Calculated properties

Q: What does LDA give for a 2D form of As (arsenic) (uniaxial strain of +2% in the sheet plane, transverse to the shortest primitive vector)?
A: The elastic strain energy is 0.650 meV/atom and the in-plane uniaxial stress (+ tensile, − compressive) is 0.273 N/m.

Task: estimate the rSCAN result for rock-salt barium sulphide.
Answer: E_f -2.41 eV atom⁻¹
In the lab, BaS (Fm-3m) shows a formation enthalpy of -443.5 kJ/mol (NaCl type, 298 K).

Task: estimate the SevenNet-l3i5 (machine-learned potential) result for LuMo6S8 (R-3).
Answer: E_f -0.91 eV atom⁻¹

Q: What does PBEsol give for Hf5CN4 (R-3m) (-3.6% biaxial strain in the (0001) plane)?
A: The relative change in the (0001) interplanar spacing is 3.075 %.

Q: What does revPBE+D3(BJ) give for ordered AlTe₀.₅Se₀.₅ (R3m)?
A: The average volume per atom is 26.7 Å³ per atom.

Task: estimate the PBEsol result for a 2D form of ordered InTe₀.₅Se₀.₅ (remark: doubtful).
Answer: electron affinity 4.43 eV

Task: estimate the PBEsol result for ScCsSeTe (Pmm2).
Answer: average volume per atom 42.8 Å³ per atom

Task: estimate the WC result for NbTiBaLiO₆ (F4̄3m).
Answer: effective mass of electrons 0.47 mₑ

Task: estimate the r²SCAN+rVV10 result for TaPtTe4 (P2/m).
Answer: mean density of states in a window of roughly ±0.2 eV centred on E_F 0.564 states/eV per atom

Q: What does vdW-DF-C09 give for ordered CdS₀.₅Se₀.₅ (Cm)?
A: The average volume per atom is 26.8 Å³ per atom.

Q: What does MACE-MPA-0 (machine-learned potential) give for NbK₃O₈ (I4̄2m)?
A: The E_f is -1.55 eV atom⁻¹.

Task: estimate the r²SCAN result for orthorhombic magnesium silicon nitride.
Answer: average volume per atom 10.6 Å³ per atom

Q: What does GFN1-xTB (tight binding) give for Ge3Si (P-4m2)?
A: The min. optical phonon freq. at Γ (imag. as negative) is 69.91 1/cm.

Q: What does SevenNet-l3i5 (machine-learned potential) give for Cd₅SSe₂Te₂ (R3m) (remark: without LO-TO splitting)?
A: The top zone-centre optical mode is 252 1/cm.

Q: What does MACE-MPA-0 (machine-learned potential) give for Co₄Nb₃Ti (P4/mmm) ((001) biaxial strain, ε = -2%) (remark: doubtful: it relaxed to a cell whose proportions differ from the given one's by over 8%)?
A: The elastic strain energy is 7.945 meV/atom and the avg. in-plane stress (+ = tension) is -3.817 GPa.

Task: estimate the PBEsol result for Ag₂S (silver(I) sulfide) (P2₁2₁2₁).
Answer: E_f -0.03 eV atom⁻¹
When Ag2S (α, orthorhombic, P21/c) is measured, the formation enthalpy is -32.6 kJ/mol (298 K).

Task: estimate the PBEsol result for C15 Mn₂Zr (Fd3̄m).
Answer: lattice constant a 6.927 Å, ρ 8.038 g/cm3 and average nearest-neighbor distance ⟨d_NN⟩ 2.590 Å

Task: estimate the MACE-MPA-0 (machine-learned potential) result for dhcp cobalt metal.
Answer: min. optical phonon freq. at Γ (imag. as negative) 98.93 1/cm

Task: estimate the PBE result for Heusler InCu₂Sc.
Answer: bulk modulus B_0 96 GPa

Q: What does PBE give for Nb₂InScO₈ (P2)?
A: The effective mass of electrons is 1.87 mₑ.

Task: estimate the PBE+U result for Co₅EuAs₃ (Cmcm).
Answer: magnetic moment 0.64 μB/atom

Q: What does LDA give for TaSTe (P6̄m2)?
A: The mean density of states in a window of roughly ±0.2 eV centred on E_F is 1.100 states/eV per atom.

Task: estimate the PET-MAD-S 1.6 (machine-learned potential) result for Sn₃Ge₄Te₇ (C2/m) ((010) biaxial strain, ε_∥ = +3%, ε_⊥ = 0).
Answer: elastic strain energy 13.39 meV/atom and avg. in-plane stress (+ = tension) 2.188 GPa

Q: What does LDA give for Sn₄Au₂NiCo (P2/m) ((100) biaxial strain, ε_∥ = +3%, ε_⊥ = 0)?
A: The mean density of states in a window of roughly ±0.2 eV centred on E_F is 0.556 states/eV per atom.

Task: estimate the PBEsol result for NdFeNi4 (P-6m2) (at 12 GPa).
Answer: calculated VBM–CBM gap 0.00 eV

Q: What does PBEsol give for Ru₃Cr₃P₂ (Pm) ((010) biaxial strain, ε_∥ = +2%, ε_⊥ = 0)?
A: The mean density of states in a window of roughly ±0.2 eV centred on E_F is 0.907 states/eV per atom and the avg. in-plane stress (+ = tension) is 11.24 GPa.

Task: estimate the r²SCAN+D3(BJ) result for scheelite-type thorium orthogermanate ((001) biaxial strain, ε = +1.5%).
Answer: elastic strain energy 5.531 meV/atom and avg. in-plane stress (+ = tension) 4.596 GPa

Q: What does PBEsol give for TaFeLaNaO₆ (F4̄3m) (remark: doubtful)?
A: The E_f is -2.50 eV atom⁻¹.

Q: What does SevenNet-l3i5 (machine-learned potential) give for Ti₃NbO₈ (C222)?
A: The bulk modulus B_0 is 154 GPa.

Task: estimate the r²SCAN result for ScAl2B5N8 (Cm).
Answer: E_f -1.02 eV atom⁻¹

Q: What does r²SCAN+D3(BJ) give for Sn2GeSiO8 (P2/m) (-1% biaxial strain in the (001) plane)?
A: The average volume per atom is 10.1 Å³ per atom.

Q: What does PBE+D3 give for CsAu (caesium auride) (Pm3̄m) (remark: without LO-TO splitting)?
A: The top zone-centre optical mode is 57 1/cm.